Simulation summary

a-Si3N4 with 4.3 NH2/nm² and 4.3 NH/nm², reaction Mo(CO)6 → Mo(CO)5* + CO at a full inhibitor layer of CF3COOH (bound by CF3COOH + NH2* → C2O2F3* + NH3; 3.4 per nm²), less one molecule per cell,, slab cell with a surface area of 1.16 nm²; rev-vdW-DF2//r2SCAN+rVV10 (remark: not checked against measurements; its edge-sharing tetrahedra may be unusually reactive; one patch of a glass that a learned potential made; the slab has a lower form); apparent barrier (transition state vs. separated reactants): 0.95 eV; E_a from the adsorbed state: 1.48 eV; shift of the transition-state energy by the inhibitor, inhibited less uninhibited surface, each at its best site: 0.29 eV; ΔE_rxn (separated reactants → adsorbed products): 0.32 eV; reaction energy including product desorption, relative to the separated reactants: 0.44 eV
bare C54-TiSi2(001) slab, reaction MoO2Cl2 → MoO2Cl* + Cl* at a full inhibitor layer of butanethiol (bound by BuSH → C4H9S* + H*; 5.1 per nm²), less one molecule per cell,, slab cell with a surface area of 1.57 nm²; rev-vdW-DF2//r2SCAN+rVV10 (remark: not checked against measurements; from a constrained structure, not a true saddle; the slab has a lower form); apparent barrier (transition state vs. separated reactants): -2.07 eV
a-HfO2 (6.7 OH/nm²), reaction O-H* + Hf(NMe2)4 → O-Hf(NMe2)3* + HNMe2 (Hf(NMe2)4 = tetrakis(dimethylamido)hafnium) at a full inhibitor layer of aniline (bound by aniline + OH* → C6H6N* + H2O; 4.2 per nm²), slab cell with a surface area of 1.19 nm²; ωB97M-V//r2SCAN+rVV10 (remark: not checked against measurements; a surface atom is drawn up, over an unknown barrier; an unconfirmed saddle; one patch of a glass that a learned potential made); apparent barrier (transition state vs. separated reactants): 1.57 eV; E_a from the adsorbed state: 2.39 eV; shift of the transition-state energy by the inhibitor, inhibited less uninhibited surface, each at its best site: 3.70 eV
bare Ru(0001), reaction Ru(tmm)(CO)3 → C7H5O3Ru* + H* (by C-H scission; Ru(tmm)(CO)3 = tricarbonyl(trimethylenemethane)ruthenium) at a full inhibitor layer of hexanethiol (bound by HexSH → C6H13S* + ½ H2; 5.7 per nm²), less one molecule per cell,, 1.57 nm² cell; optB88-vdW//r2SCAN+rVV10 (remark: not checked against measurements); apparent barrier (transition state vs. separated reactants): 0.85 eV; E_a from the adsorbed state: 1.64 eV; shift of the transition-state energy by the inhibitor, inhibited less uninhibited surface, each at its best site: 3.58 eV; ΔE_rxn (separated reactants → adsorbed products): 0.32 eV
4H-SiC(000-1) with bilayer-height steps and H termination away from the reaction site, reaction SiH2(g) → SiH2* (addition to dangling bonds; the Si atom bridges the two sites) at two neighbouring atoms of a step's edge (bare Si and bare Si), lateral cell area of 2.62 nm²; rev-vdW-DF2//r2SCAN+rVV10 (remark: r2SCAN+rVV10 missed its lab check on barriers; a spin crossing wasn't calculated; a structure isn't fully relaxed; its electronic state is in doubt; the saddle may be that of another motion); apparent activation energy (TS relative to the separated reactants): -2.50 eV
clean TiN (100) facet, reaction [C5H7O2]* + Ru(EtCp)2 → EtCp* + [C5H7O2]Ru(EtCp)* (Ru(EtCp)2 = bis(ethylcyclopentadienyl)ruthenium) at a full inhibitor layer of acetylacetone (enol) (bound by Hacac → C5H7O2* + ½ H2; 3.4 per nm²), less one molecule per cell,, slab cell with a surface area of 1.78 nm²; optB88-vdW//r2SCAN+rVV10 (remark: not checked against measurements; a structure isn't fully relaxed; from a constrained structure, not a true saddle); apparent barrier (transition state vs. separated reactants): 3.95 eV
bare Mo(110) slab, reaction [C4H7O]* + Mo(NtBu)2(NMe2)2 → NMe2* + [C4H7O]Mo(NtBu)2(NMe2)* (Mo(NtBu)2(NMe2)2 = bis(tert-butylimido)bis(dimethylamido)molybdenum) at a full inhibitor layer of butanal (bound by butanal → C4H7O* + ½ H2; 5.9 per nm²), less one molecule per cell,, slab cell with a surface area of 1.54 nm²; r2SCAN+rVV10 (remark: not checked against measurements; from a constrained structure, not a true saddle); apparent barrier (transition state vs. separated reactants): 5.03 eV; E_a from the adsorbed state: 5.77 eV
P2O5-SiO2 glass with an atomic ratio Si:P of 8:1 (model composition Si32P4O74), reaction P=O + HF → P(F)-OH of one molecule with one P=O bond, at one 1.45 Å bond picked for a low product, with the attacked P bonded to 4 O, and the double bond's O to 1 P; PBE0-D3(BJ) on r2SCAN+rVV10 geometries (remark: barely checked against measurements; the glass is a bond-switching model; probably about 0.2 eV too low, to judge by coupled cluster on molecules); ΔE‡ (relative to the separated gas molecule and glass): 0.48 eV; E_act with respect to the molecule's most favorable state next to the bond: 1.09 eV
a-Al2O3 (7.2 OH/nm²), reaction [C2H3O2]* + MoCl5 → Cl* + [C2H3O2]MoCl4* at a full inhibitor layer of acetic acid (bound by AcOH + OH* → C2H3O2* + H2O; 5.4 per nm²), slab cell with a surface area of 1.11 nm²; optB88-vdW//r2SCAN+rVV10 (remark: not checked against measurements; an unconfirmed saddle; one patch of a glass that a learned potential made; other bonds change too; the reference layer relaxed to a lower form; the slab has a lower form); apparent barrier (transition state vs. separated reactants): 0.82 eV; E_a from the adsorbed state: 2.06 eV
hydrogenated amorphous silicon carbonitride (a-SiCN:H, 39 at.% H, Si36N22C28H54 cell), reaction Si-CH3 + CH3OH → Si-OCH3 + CH4 of one molecule with one Si-CH3 bond, typical-bond average, N = 3; r2SCAN on r2SCAN+rVV10 geometries (remark: barely checked against measurements; the glass is a bond-switching model; probably about 0.2 eV too low, to judge by coupled cluster on molecules); ΔE‡ (relative to the separated gas molecule and glass): 2.14 eV; E_act with respect to the molecule's most favorable state next to the bond: 2.44 eV
hydrogenated amorphous silicon carbide (SiC:H) with 42% H (modelled as Si40C44H60), reaction Si-C + HF → Si-F + H-C of one molecule with one Si-C bond, at one 1.91 Å bond picked for a low product, with the attacked Si bonded to 1 H and 3 C, and the leaving C to 1 H and 3 Si at angles of 101°, 103° and 131° to the bond; r2SCAN+rVV10 (remark: barely checked against measurements; the glass is a bond-switching model; probably about 0.2 eV too low, to judge by coupled cluster on molecules); ΔE‡ (relative to the separated gas molecule and glass): 1.13 eV; E_act with respect to the molecule's most favorable state next to the bond: 1.45 eV
a-SiO2 (4.1 OH/nm²), reaction O-H* + HfCp(NMe2)3 → O-Hf(C5H5)(NMe2)2* + HNMe2 (HfCp(NMe2)3 = (cyclopentadienyl)tris(dimethylamido)hafnium) at a full inhibitor layer of (dimethylamino)trimethylsilane (bound by SiMe3(NMe2) + H* → SiC3H9* + C2H7N; 2.8 per nm²), slab cell with a surface area of 1.45 nm²; r2SCAN+rVV10 (remark: not checked against measurements; from a constrained structure, not a true saddle; one patch of a glass that a learned potential made; the slab has a lower form); apparent barrier (transition state vs. separated reactants): 1.49 eV; E_a from the adsorbed state: 2.13 eV; shift of the transition-state energy by the inhibitor, inhibited less uninhibited surface, each at its best site: 3.08 eV
amorphous InGaZnO4 network, reaction Ga-O + H2 → Ga-H + H-O of one molecule with one Ga-O bond, at one 2.13 Å bond picked for a low transition state, with the attacked Ga bonded to 5 O, and the leaving O to 2 Zn, 1 In and 1 Ga at angles of 93°, 121° and 129° to the bond; r2SCAN on r2SCAN+rVV10 geometries (remark: barely checked against measurements; a learned potential made the glass; probably about 0.2 eV too low, to judge by coupled cluster on molecules; the search is unsure in glasses with a metal; reducing the cations instead may be far more favourable); ΔE‡ (relative to the separated gas molecule and glass): 1.14 eV; E_act with respect to the molecule's most favorable state next to the bond: 0.50 eV
bare Cu(111) slab, reaction Hf(NEtMe)4 → C12H31HfN4* + H* (by C-H scission; Hf(NEtMe)4 = tetrakis(ethylmethylamido)hafnium) at a full inhibitor layer of acetylacetone (enol) (bound by Hacac → C5H7O2* + ½ H2; 2.7 per nm²), less one molecule per cell,, slab cell with a surface area of 1.48 nm²; rev-vdW-DF2//r2SCAN+rVV10 (remark: not checked against measurements; from a constrained structure, not a true saddle; the inhibitors move aside, over an unknown barrier); apparent barrier (transition state vs. separated reactants): 0.15 eV; E_a from the adsorbed state: 1.12 eV; shift of the transition-state energy by the inhibitor, inhibited less uninhibited surface, each at its best site: 0.91 eV
hydroxylated m-ZrO2(-111) surface (4.5 bridging OH/nm²), reaction O-H* + HfCpCl3 → O-Hf(C5H5)Cl2* + HCl (HfCpCl3 = trichloro(cyclopentadienyl)hafnium), slab cell with a surface area of 1.33 nm²; ωB97M-V//r2SCAN+rVV10 (remark: r2SCAN+rVV10 missed its lab check on barriers; a higher saddle may lie on the way; an unconfirmed saddle); apparent barrier (transition state vs. separated reactants): -1.54 eV
Cu2O(100) with bridging OH at an areal density of 5.6/nm², standing in for copper's native oxide, reaction [C2H3O2]* + MoCl5 → Cl* + [C2H3O2]MoCl4* at a full inhibitor layer of acetic acid (bound by AcOH + OH* → C2H3O2* + H2O; 5.6 per nm²), slab cell with a surface area of 1.43 nm²; r2SCAN+rVV10 (remark: not checked against measurements; its electronic state is in doubt; the top may be a constrained point on the way into the layer); apparent barrier (transition state vs. separated reactants): -0.64 eV
a-TiO2 (4.1 OH/nm²), reaction O-H* + MoO2Cl2 → O-MoO2Cl* + HCl at a full inhibitor layer of (dimethylamino)trimethylsilane (bound by SiMe3(NMe2) + H* → SiC3H9* + C2H7N; 3.4 per nm²), less one molecule per cell,, slab cell with a surface area of 1.46 nm²; optB88-vdW//r2SCAN+rVV10 (remark: not checked against measurements; one patch of a glass that a learned potential made); apparent barrier (transition state vs. separated reactants): -0.18 eV; E_a from the adsorbed state: 0.66 eV; shift of the transition-state energy by the inhibitor, inhibited less uninhibited surface, each at its best site: 0.60 eV; ΔE_rxn (separated reactants → adsorbed products): -0.59 eV; reaction energy including product desorption, relative to the separated reactants: -0.34 eV
fluorine-passivated wurtzite ZnO(10-10) with 11.9 fluorine atoms per nm², ligand transfer F* + NbCl5 → Cl* + NbFCl4, which hands Cl to a top Zn atom (originally bonded to 4 F and 1 O), A = 1.34 nm² per surface cell; RPBE//r2SCAN+rVV10 (remark: r2SCAN+rVV10 missed its lab check on barriers; a higher saddle may lie on the way; a lower path may exist; much of the barrier may be the way back from a partly reacted state; the surface is metastable, as it has a lower form); energy of the transition state relative to the isolated reactants: 0.06 eV; reverse barrier from the adsorbed products: 0.11 eV; overall barrier including desorption (largest rise from any state to a later one): 0.10 eV
bare W(110) slab, reaction Hf(OtBu)4 → Hf(OtBu)3* + OtBu* (Hf(OtBu)4 = tetrakis(tert-butoxo)hafnium) at a full inhibitor layer of butylphosphonic acid (bound by BuPO3H2 → PC4H10O3* + ½ H2; 5.4 per nm²), less one molecule per cell,, slab cell with a surface area of 1.48 nm²; r2SCAN+rVV10 (remark: not checked against measurements; a surface atom is drawn up, over an unknown barrier; from a constrained structure, not a true saddle; the inhibitors move aside, over an unknown barrier; the reference layer relaxed to a lower form); apparent barrier (transition state vs. separated reactants): 9.54 eV; E_a from the adsorbed state: 10.41 eV; shift of the transition-state energy by the inhibitor, inhibited less uninhibited surface, each at its best site: 12.45 eV
Si32C16O48H32 model of organosilicate glass (SiCOH) in which one bridge in four is CH2, reaction Si-O + HCl → Si-Cl + H-O of one molecule with one Si-O bond, lowest-lying among such bonds considered; r2SCAN+rVV10 (remark: barely checked against measurements; the glass is a bond-switching model; probably about 0.2 eV too low, to judge by coupled cluster on molecules; the attacked bond doesn't fully break); ΔE‡ (relative to the separated gas molecule and glass): 0.83 eV
porous OSG (SiCOH) network of composition Si27C18O45H54 with three Si atoms for every two methyl groups, reaction Si-CH3 + NH3 → Si-NH2 + CH4 of one molecule with one Si-CH3 bond, at one 1.84 Å bond picked for a low transition state and for a low product, with the attacked Si bonded to 3 O and 1 C, and the leaving C to 3 H and 1 Si at angles of 111°, 111° and 111° to the bond; PBE0-D3(BJ) on r2SCAN+rVV10 geometries (remark: barely checked against measurements; the glass is a bond-switching model; probably about 0.2 eV too low, to judge by coupled cluster on molecules); ΔE‡ (relative to the separated gas molecule and glass): 1.99 eV; E_act with respect to the molecule's most favorable state next to the bond: 2.37 eV
Si(100)-(2×1) surface with every surface dimer terminated by one H per atom, etch step (*Si)SiCl3 + Cl(g) → *Si• + SiCl4(g) (Cl• breaking the last Si-Si back bond; once the site has reacted with 2 HCl), A = 1.18 nm² per surface cell; r2SCAN+rVV10 (remark: this method missed its lab check on barriers; a barrierless path may exist; its electronic state is in doubt; semilocal DFT tends to lower or remove radicals' barriers; the saddle covers only a later part of the step; without the halogen atom's spin-orbit coupling); energy of the transition state relative to the isolated reactants: -1.02 eV